First-principles data

HgAg4Si2S7 (No. 9) by r2SCAN meta-GGA => electric field gradient Vzz at Hg 38.0 ×10²¹ V/m², EFG asymmetry (Hg) 0.27, modulus of the mercury nuclear quadrupole coupling e²Qq/h 356 MHz, highest Hg NQR frequency 180 MHz
Al4CuIrCa2 (No. 38) by r2SCAN meta-GGA => electric field gradient Vzz at Ir 16.7 ×10²¹ V/m², EFG asymmetry (Ir) 0.22, modulus of the iridium nuclear quadrupole coupling e²Qq/h 330 MHz, highest Ir NQR frequency 166 MHz, EFG asymmetry (Cu) 0.04
OsLi5O6 (No. 12) by r2SCAN meta-GGA => electric field gradient Vzz at Os 12.2 ×10²¹ V/m², EFG asymmetry (Os) 0.01, modulus of the osmium nuclear quadrupole coupling e²Qq/h 253 MHz, highest Os NQR frequency 126 MHz
InSrBa (No. 12) by r2SCAN meta-GGA => electric field gradient Vzz at Ba 8.31 ×10²¹ V/m², EFG asymmetry (Ba) 0.08, modulus of the barium nuclear quadrupole coupling e²Qq/h 47.4 MHz, highest Ba NQR frequency 23.7 MHz, electric field gradient Vzz at Sr 4.18 ×10²¹ V/m², EFG asymmetry (Sr) 0.02